First-principles data

Pt<sub>3</sub>Pd<sub>6</sub>TlCd<sub>2</sub> (space group C2/m, No. 12) was studied in DFT (r2SCAN), where its mean distance from Cd to its 12 nearest neighbours equals 2.838 Å and its mean distance from Tl to its 12 nearest neighbours equals 2.846 Å.